Calculated properties

## monoclinic zirconium platinum sulfide (ZrPtS4) in #10, +2.25% shear, axes [010] and [001]
PBE+D3(BJ) results
average nearest-neighbour interatomic distance: 2.448 Å
shortest center-to-vertex distance in the Zr coordination polyhedron: 2.545 Å
maximum distance from Zr to its first-shell neighbors: 2.561 Å

## rhombohedral indium gallium aluminum oxide (In2GaAlO6) in #146
DFT-PBEsol results
remark: without LO-TO splitting
top zone-centre optical mode: 650 cm-1